Computed values

HSE06 run on m-hafnium oxide, H-vacancy pair (H(i)–V(O)), 4-fold Hf-coordinated O site, mean distance 2.20 Å, total magnetic moment 0 μB for q = -1 and 1 μB for q = -2 finished: transition level ε(-/2-) measured from the VBM = 5.45 eV, transition level ε(-/2-) measured down from the CBM = 0.27 eV